DFT results

Task: estimate the PBEsol result for nitrogen replacing oxygen (N_O) (site 2 of 5) in HfWO₅ (Pm, monoclinic) (doped with 10% nitrogen).
Answer: cell parameter a 3.842 Å, lattice parameter b 3.803 Å, lattice parameter c 6.532 Å, average bond length at the dopant site (2 nearest neighbors) 2.064 Å and change in average atomic volume -0.808 %

Q: What does PBEsol give for InCu₃O₂ (0001) (R-3m, rhombohedral) (t_film = 6.5 Å)?
A: The calculated E_gap is 0.89 eV.

Q: What does PBE give for Ir₄Al₃Ga (Im-3m, cubic) (remark: doubtful)?
A: The density of states within about 0.4 eV of the Fermi energy is 0.288 states/eV per atom.

Q: What does LDA give for an ultrathin sheet of BiSbSe₃ (R3m, rhombohedral) (1L)?
A: The electron affinity χ is 5.23 eV.

Task: estimate the r2SCAN result for a neutral N vacancy in Al6PN2As3 (P31m) (36-atom cell).
Answer: mean outward NN displacement Δr around the defect 0.039 Å and displacement d_max of the most displaced host atom 0.528 Å

Q: What does HSE06@PBE give for an ultrathin sheet of WSSe (R3m, rhombohedral) (2 monolayers) (remark: doubtful)?
A: The electron affinity χ is 4.41 eV.

Q: What does r2SCAN give for bromine replacing selenium (Br_Se) (site 1 of 3) in Mg₆S₂Se₃Te (P3m1, trigonal) (substitution level 1/12)?
A: The cell parameter a is 4.200 Å, the lattice parameter c is 20.56 Å, the average bond length at the dopant site (4 nearest neighbors) is 2.768 Å and the change in average atomic volume is 0.413 %.

Task: estimate the PBEsol result for Cd₂Zn₃Te₅ (I-4m2, tetragonal).
Answer: cell parameter a 4.399 Å and lattice parameter c 31.36 Å